DFT results

compound; method; remark; adsorption Gibbs free energy ΔG_ads(T, p) at T = 200 °C and p = 10 Pa, harmonic approximation [eV]; adsorption Gibbs free energy ΔG_ads(T, p) at T = 300 °C and p = 10 Pa, harmonic approximation [eV]; adsorption Gibbs free energy ΔG_ads(T, p) at T = 400 °C and p = 10 Pa, harmonic approximation [eV]
surface-bound AlClI2 on aluminum-terminated Ni2Al3(10-11); optB88-vdW//rev-vdW-DF2; the same calculation in rev-vdW-DF2 missed its lab check on binding energies; -1.59; -1.33; -1.06